Computed values

With rev-vdW-DF2, we obtain for adsorbed SiI2 on Si-terminated Mo3Si(110) (remark: some starts fell apart, so it may be short-lived) a shortest bond from adsorbate I to surface Mo of 2.88 Å, a shortest bond from adsorbate Si to surface Si of 2.33 Å, a shortest bond from adsorbate Si to surface Mo of 2.56 Å and a I-Si bond length within the adsorbate of 2.86 Å.
Calculations on HI on O/Mo(110) at an O precoverage of 10.7 atoms/nm² (1.12 nm² cell) with rev-vdW-DF2 (remark: the layer has a lower arrangement that the search missed) yield a shortest bond from adsorbate I to surface Mo of 2.86 Å and a I-H bond length within the adsorbate of 1.66 Å.
With rev-vdW-DF2, we obtain for SiI4 on the Mo/Si-terminated (110) surface of tetragonal MoSi2 a shortest bond from adsorbate I to surface Mo of 2.82 Å, a shortest bond from adsorbate Si to surface Si of 2.62 Å and a longest I-Si bond length within the adsorbate of 2.74 Å.